{"formula": "AsPTa2", "sg": "#187", "case": "P-6m2 order with 62% unlike pairs", "xc": "PBEsol", "remark": "doubtful: it includes the strain energy of another functional's geometry", "total energy with respect to the P-6m2 configuration with 25% unlike-atom pairs [meV/atom]": 18.16}